DFT results

Task: estimate the r²SCAN result for Al SIA diffusion along the Σ3(112)[11̄0] STGB of CsCl-type RuAl (remark: not checked against measurements; the defect's lowest form includes an antisite, and might come apart).
Answer: E_segr vs the same defect in bulk RuAl (<0 = bound) -0.84 eV